Calculated properties

Co(acac)2 adsorbed on Al/Co-terminated CoAl(110) (acac: acetylacetonate) was studied in rev-vdW-DF2, where its minimum adsorbate–surface Co–Al distance equals 2.45 Å, its minimum adsorbate–surface C–Co distance equals 2.08 Å, its minimum adsorbate–surface O–Co distance equals 2.00 Å, its minimum adsorbate–surface O–Al distance equals 1.88 Å, its longest C–C bond in the adsorbed species equals 1.52 Å and its length of the longest Co-O bond within the adsorbed species equals 1.91 Å. Within PBE0-D3(BJ)//ωB97X-D3(BJ), the reactant complex of the gas-phase abstraction Rh(MeCp)(chd) + H → Rh(cyclo[C(CH2)CHCHCHCH])(chd) + H2 (doublet; chd: 1,3-cyclohexadiene) (remark: not checked against measurements) is found to have a H(298 K) − ΣH(free reactants, 298 K) of -105.9 kJ/mol. Within r2SCAN with half a core hole, an O atom (neighbours Ga at 1.82 Å (which has 4 O), Ga at 1.89 Å (4 O), In at 2.24 Å (6 O); 1.53 Å from the defect) at an O vacancy (charge +2; the missing O was bonded to 2 Ga and 1 Zn; nearest metals Ga at 1.9 Å, Ga at 2.0 Å, Zn at 2.7 Å, Zn at 2.8 Å and Zn at 3.2 Å) in a-InGaZnO$_4$ (cooling rate 3 K/ps) (remark: such values missed their lab check; a learned potential made the glass) is found to have a defect-induced shift of the same atom's O K-edge onset of 1.28 eV and a ΔE$_{centroid}$ (O K-edge XAS, relative to the same atom without the defect) of 0.44 eV. Within scalar-relativistic CCSD(T), an isolated pair of neutral Al and Rb atoms (lowest electronic state found, relative to the separate atoms) (remark: not checked against measurements) is found to have an interatomic potential at 0.6 Å of 575.7 eV, an interatomic potential at 0.7 Å of 343.1 eV, an interatomic potential at 0.8 Å of 220.0 eV, an interatomic potential at 0.9 Å of 149.9 eV, an interatomic potential at 1 Å of 105.1 eV and an interatomic potential at 1.1 Å of 74.13 eV. gaseous PtHMe3⁺ (doublet, cation of: hydridotrimethylplatinum) was studied in ωB97X-D3(BJ), where its lowest net spin N$_α$ − N$_β$ on one Me ligand (Hirshfeld partitioning) equals 0.09 and its max. Hirshfeld spin population per Me ligand equals 0.47. Within optB88-vdW//rev-vdW-DF2, an adlayer of Cp on Sc/Si-terminated ScSi(010) (axes c < a < b) (slab cell with a surface area of 1.6 nm²) (remark: not checked against measurements; a forced packing, past saturation; lies above a mixture of thinner and denser layers in rev-vdW-DF2) is found to have an adsorbate formation energy averaged over the layer, 5.0 nm⁻², with chemical potentials set by CH$_4$(g) and H$_2$(g) of 4.89 eV. A C atom (in C6H18HfN3; bonded to 3 H and N; one of 6 alike) of the adsorbed product of the step O-H* + Hf(NMe2)4 → O-Hf(NMe2)3* + HNMe2 on hydroxylated hexagonal La2O3(0001), with 10.0 OH per nm² (coverage 0.83 per nm²) was studied in r2SCAN ΔSCF on r2SCAN+rVV10 geometries (remark: not checked against measurements; one of several forms of this termination; the surface is metastable, as it has a lower form; the product may have lower forms), where its initial-state (IS) shift of the C 1s core-electron binding energy from that of C attached to 3 H and N in gaseous Hf[N(CH₃)₂]₄ equals -1.07 eV. Within PBEsol, HfO$_2$:(Nb,N) in the polar Pca2₁ phase, 12.5% cation-site Nb and 6.25% anion-site N (stress-free, Hf$_{28}$Nb$_4$O$_{60}$N$_4$ SQS supercell, one configuration) (remark: not checked against measurements) is found to have a mean electronic dielectric constant of 5.66. In/Ta co-substituted Pca2₁ HfO$_2$ (In on 12.5% of cation sites, Ta on 12.5% of cation sites) (zero stress, single Hf$_{24}$In$_4$Ta$_4$O$_{64}$ SQS, single domain, axis 1 ∥ long axis, axis 3 ∥ P (fluorite reference)) was studied in r²SCAN (remark: not checked against measurements), where its piezoelectric coefficient e$_{33}$ equals -1.51 C m⁻², its piezoelectric coefficient e$_{31}$ equals -2.66 C m⁻², its piezoelectric coefficient e$_{32}$ equals -1.58 C m⁻², its piezoelectric coefficient e$_{15}$ equals -0.43 C m⁻² and its piezoelectric coefficient e$_{24}$ equals 0.58 C m⁻². Within HISS, interstitial hydrogen near the interface between SiO$_2$ and Si(110) (0.0 Å into the Si from interface 2, bonded to 1 O at charge +1, bonded to 1 Si at charge -1, Fermi level at the VBM of Si, against H2 molecules) (remark: one site in one model; a charge may be bound only by the small cell; not checked against measurements) is found to have a formation energy, charge state 0 of 1.57 eV. Within transition-state theory on HSE06-D3(BJ)//r2SCAN+rVV10, the reaction C6H4N3* + H2 → benzotriazole + H* at a full inhibitor layer of benzotriazole (bound by benzotriazole + OH* → C6H4N3* + H2O; 3.6 per nm²) on a-Al$_2$O$_3$ slab with 7.2 surface OH per nm² (cell footprint 1.11 nm², gas pressure set to 10 Pa) (remark: r2SCAN+rVV10 missed its lab check on layers' densities and losses; one patch of a glass that a learned potential made; other bonds change too; the slab has a lower form) is found to have a log10 k$_r$ (reverse reaction, k$_r$ in s⁻¹) at 250 °C of 4.1, a −k$_B$ d ln k$_{des}$/d(1/T) of the gaseous product at 250 °C of 1.34 eV, a common logarithm of k$_{des}$ in s⁻¹ for the volatile product at 250 °C of 5.2 and a base-10 logarithm of the reactive sticking coefficient, 250 °C of -17.2. a 3-layer stack of GaSe in AbbA BaaB AbbA stacking (sites lettered from the bottom, anions in capitals) was studied in rev-vdW-DF2 (remark: not checked against measurements), where its lattice parameter fixed to that of the isolated monolayer equals 3.783 Å, its interlayer binding energy per van der Waals gap equals 15.47 meV/Å^2, its out-of-plane potential difference (top minus bottom, in vacuum) equals 0.0 mV and its OOP 2D polarization (positive when pointing up) equals 0.000 pC/m. Substitutional Fe on the Si site in alpha-quartz SiO$_2$ (charge -1, spin 5/2, about C2 symmetry, nucleus: Fe with 4 O at 1.83 to 1.84 Å, part of the defect and with the most spin) was studied in DD-PBE0 on HSE06 geometries, where its local spin population from Voronoi analysis equals 4.379 electrons. cyclo[CH$_2$CH$_2$CH$_2$CH$_2$CH$_2$CH$_2$]_ads → cyclo[CH$_2$CH$_2$CH$_2$CH$_2$CH$_2$CH]_ads + H_ads at the copper (111) surface was studied in r2SCAN+rVV10//rev-vdW-DF2 (remark: the same calculation in rev-vdW-DF2 missed its lab check), where its E$_{TS}$ − E$_{IS}$, with the adsorbed reactant as initial state equals 1.38 eV and its saddle-point energy with respect to the gaseous reactant equals 0.74 eV. The reaction AsH3(g) → AsH2* + H* (dissociative adsorption) at the two atoms of one dimer (bare Si and bare Si) on adsorbate-free Si(001)-2×1 with one Sn atom on the nearest crystallographically similar top site not bonded to the site (in-plane supercell area 2.36 nm²) was studied in transition-state theory on r2SCAN+rVV10 (remark: this method missed its lab check on barriers), where its common logarithm of the barrier-crossing frequency per free site, in s⁻¹, from the gas at 1 Torr and 600 °C equals 4.3, its common logarithm of the barrier-crossing frequency per free site, in s⁻¹, from the gas at 1 Torr and 800 °C equals 4.0 and its common logarithm of the barrier-crossing frequency per free site, in s⁻¹, from the gas at 1 Torr and 1000 °C equals 3.9. Within r2SCAN-D4//ωB97X-D3(BJ), the gas-phase dissociative electron attachment e⁻ + GaCl3(PMe3) → GaCl2(PMe3)⁻ + Cl (remark: not checked against measurements) is found to have a thermodynamic threshold energy at 0 K of 2.42 eV. oxygen interstitial defect in a-In-Ga-O, In/Ga = 1/1 (at a site where it rests at charge 0 as a peroxide ion, with O bonded to Ga at 1.92 Å, Ga at 2.08 Å, In at 2.56 Å, and O bonded to Ga at 2.07 Å, In at 2.12 Å) was studied in HSE06 (remark: a learned potential made the glass; not checked against measurements, and a related check on crystals missed; the RPA puts such levels lower in energy; one site in one model), where its E$_c$ − ε(0/2-) equals 0.71 eV. single Li atom on suspended single-layer GaSe with one V_Se in the top face was studied in r2SCAN+rVV10 (remark: this method missed its lab check; a site away from the opening is lower), where its depth of the deepest binding site below the free-atom energy (positive if bound) equals 2.21 eV, its relative energy of the deepest site (zero: Li atom in its bulk) equals -0.59 eV and its most favourable site energy, adatom on the perfect sheet taken as zero equals -1.22 eV. Within HSE06, one absorbed water molecule (undissociated or split into a hydroxyl pair) in an amorphous oxide with cation ratio In:Ga:Zn = 4:2:3 (remark: a learned potential made the glass; not checked against measurements, and a related check on crystals missed) is found to have a standard deviation over sites beside voids of the energy as two hydroxyls less that as the whole molecule of 0.28 eV. Within r2SCAN+rVV10, an inhibitor layer of hexanethiol (bound by HexSH → C6H13* + S* + ½ H2) on clean Mo(110) (0.7 molecules per nm² in a 1.54 nm² surface cell) (remark: the first product reacted further; this form may be reached only by further steps) is found to have a fractional surface coverage by the molecules' van der Waals spheres of 0.32, a diameter of the widest gap between adsorbed molecules of 8.1 Å and a mean z$_{top}$ of the molecules above the surface of 5.0 Å. tetragonal (P42/nmc) Hf0.25Zr0.75O2 with uncompensated vacancies on 3.12% of the O sites (stress-free, one quasi-random Zr24Hf8O62 cell) was studied in PBEsol (remark: the same calculation in r2SCAN+rVV10 missed its lab check), where its ΔE vs. Pca2_1 equals 31.7 meV per formula unit. The band of the Ge-Si stretch of SiH3 bonded to Ge (one mode per cell) at the reacting site after the step SiH4(g) → SiH3* + H* (at two bonded surface atoms (bare Ge and bare Ge)) on Ge(110) with adsorbed H covering the rest of the surface (1.4 nm² per periodic cell) was studied in r2SCAN+rVV10 (remark: the product may have lower forms), where its mean bond length ⟨r⟩ of the stretching bonds equals 2.389 Å and its axial component of the bond's Cartesian interatomic force constant equals 8.1 eV/Å². LiRhAl2 in Fm-3m was studied in r²SCAN (remark: not checked against measurements), where its λ$_{ep}$ equals 0.409, its λ$_{tr}$ equals 0.428 and its Allen-Dynes logarithmic average phonon frequency equals 19.9 meV. the polar Pca2₁ phase of Hf$_{0.5}$Zr$_{0.5}$O$_2$ with 6.25 cat.% Gd and compensating vacancies on 1.56% of O sites ((111) thin film under -2% biaxial strain, one quasirandom Hf$_{15}$Zr$_{15}$Gd$_2$O$_{63}$ supercell) was studied in r2SCAN+rVV10 (remark: not checked against measurements), where its a-axis lattice constant equals 5.217 Å, its cell length b equals 5.026 Å and its lattice parameter c equals 5.074 Å. An O atom (bonded to 2 In and 3 Zn; 2.58 Å from the defect) at an O vacancy (charge 0; the missing O was bonded to 2 In and 2 Zn; nearest metals Zn at 1.5 Å, In at 1.9 Å, In at 2.4 Å, Zn at 2.6 Å and Zn at 3.0 Å) in amorphous In-Zn mixed oxide with a molar In-to-Zn ratio of 1:3 was studied in r²SCAN (remark: not checked against measurements; a learned potential made the glass; it may ionize in a larger cell; includes a lasting rearrangement of the glass; with the core hole its sign may differ), where its initial-state contribution to the O 1s binding energy shift from the average over O atoms in the defect-free film equals 0.46 eV and its initial-state oxygen 1s core-electron binding energy minus that of the same atom without the defect equals 0.17 eV. the aqueous conversion of [TiO(OH)4]²⁻ (distorted square pyramidal, singlet) to [Ti(OH)6]²⁻ (octahedral, singlet) (reaction balanced with liquid water) was studied in r2SCAN-D4/SMD//B3LYP-D4 with no outer waters (remark: not checked against measurements), where its ΔG⦵ at 25 °C equals 15.3 kJ/mol. Within HSE06, Nb_Mo in free-standing monolayer 2H-MoS$_2$ (remark: such sites, shapes and spins missed their lab check) is found to have a d$_{min}$(Nb–S) in charge state +1 of 2.43 Å, an atomic charge of Nb by Bader partitioning, total charge +1 of 1.75 e, a net spin magnetic moment (q = 0) of 1 Bohr magnetons, a d$_{min}$(Nb–S) in charge state 0 of 2.41 Å, an atomic charge of Nb by Bader partitioning, total charge 0 of 1.73 e and a net spin magnetic moment (q = -1) of 0.0 Bohr magnetons. Within r²SCAN, a Mo interstitial in baddeleyite-type HfO$_2$ (total magnetic moment 1 μB for q = +3 and 2 μB for q = +2, metastable configuration at q = +2) (remark: this method missed its lab check) is found to have an ε(3+/2+) − E$_v$ of 2.47 eV and an E$_c$ − ε(3+/2+) of 2.11 eV. Within LAK on r2SCAN geometries, an O atom (bonded to 4 Zn; 2.63 Å from the defect) at an O vacancy holding two H (charge 0; as two H on metals; the missing O was bonded to 1 In and 3 Zn; nearest metals Zn at 1.9 Å, Zn at 2.1 Å, Zn at 2.3 Å, In at 2.6 Å and Zn at 3.1 Å) in amorphous In-Ga-Zn oxide (In:Ga:Zn = 1:1:4) (remark: such values missed their lab check; a learned potential made the glass; the sign means little, as η is near 1) is found to have a ¹⁷O C_Q of -2.31 MHz. The band of the antisymmetric Ge-H stretch of GeH3 bonded to Ge (2 modes per cell) at the reacting site after the step GeH4(g) → GeH3* + H* (at neighbouring atoms of two dimers in one row (bare Si and bare Ge)) on bare Si(001) slab with the (2×1) reconstruction (2.4 nm² per periodic cell) was studied in rev-vdW-DF2 (remark: the product may have lower forms), where its intensity-weighted band center in the harmonic approximation equals 2075 1/cm. the gas-phase oxygen transfer MoCp2 + N2O → MoOCp2 + N2 was studied in ωB97X-D3(BJ), where its Mo-O bond length in the first product (bond formed by the reaction) equals 1.69 Å, its Mo-O Mayer BO (bond formed, product 1) equals 2.00 and its q$_{Hirshfeld}$(Mo) in product 1 equals 0.53 e. the gas-phase dissociation InCl2(NEt2) → InCl2 + NEt2 was studied in B2GP-PLYP-D3(BJ)//ωB97X-D3(BJ) (remark: not checked against measurements), where its BDE at 0 K equals 2.44 eV.